Formula & Space group & System & Method & EB measured from E_VBM [eV] \\
\hline
gamma-SeO2 & Pmc21 & O 1s core level & hybrid DFT (HSE06) & 527.57 \\